Simulation summary

## Hf2Ta4N3 in P42/mnm, (210) surface
r2SCAN meta-GGA results
γ_surf: 2.4 J/m²

## ThLuCaB₃N₆ in P1̄, partner: Ag(001)
r2SCAN meta-GGA results
work of adhesion Wad on Ag(001) (r2SCAN): 0.82 J/m²